Q: What does HSE06 hybrid DFT give for O3Sc2 (space group C2/m) (+1.2% shear, axes [001] and [010])?
A: The computed band gap is 5.51 eV.
Measurements on unstrained O3Sc2 (Ia-3) find a band gap of 6.0 eV (approximate).